When PdNi (space group P-6m2) is calculated with r²SCAN (remark: doubtful: the cells may be in different spin or electronic states, so their differences needn't come from the stated change), the density of states N(E) averaged over approximately E_F ± 0.4 eV is 1.311 states/eV per atom, the near-E_F spin polarization is -74.59 % and the maximum site-projected spin moment is 0.892 μB. We ran r²SCAN on a neutral C-on-Cl antisite (site 1 of 2) in a sheet of Sc4COCl4 (20-atom cell) (remark: doubtful) and found that its density of states N(E) averaged over approximately E_F ± 0.4 eV is 0.175 states/eV per atom. When ThCr2Si2-type BaCo2As2 (space group I4/mmm) is calculated with r²SCAN, the density of states N(E) averaged over approximately E_F ± 0.4 eV is 0.653 states/eV per atom, the near-E_F spin polarization is 17.91 % and the maximum site-projected spin moment is 0.642 μB. We ran r2SCAN+D3(BJ) on Ta substituting for Nb (Ta_Nb) in NbWSe3Te (space group P3m1) (1 out of 4) (remark: doubtful: the cells may differ in a second way, such as a distortion that only some of them made, so their differences needn't come from the stated change) and found that its density of states N(E) averaged over approximately E_F ± 0.4 eV is 0.419 states/eV per atom. When Fe7WNi2 (space group Amm2) is calculated with WC, the density of states N(E) averaged over approximately E_F ± 0.4 eV is 0.813 states/eV per atom, the near-E_F spin polarization is -6.74 % and the maximum site-projected spin moment is 2.561 μB. When Ag substituting for Cu (Ag_Cu) (site 3 of 3) in AuCuSn2 (space group P3m1) (1 out of 9) is calculated with WC, the density of states N(E) averaged over approximately E_F ± 0.4 eV is 0.325 states/eV per atom. We ran optB88-vdW on Ta substituting for Lu (Ta_Lu) in cubic LuH2 (1 out of 8) and found that its density of states N(E) averaged over approximately E_F ± 0.4 eV is 0.208 states/eV per atom. We ran rev-vdW-DF2 on Sc substituting for Nb (Sc_Nb) in TaNbS2Se2 (space group P-6m2) (1 out of 4) and found that its density of states N(E) averaged over approximately E_F ± 0.4 eV is 0.590 states/eV per atom.